Computed values

Rb2Sr2Te3 (I2_13) by r2SCAN+rVV10 → ΔH_f -1.61 eV per atom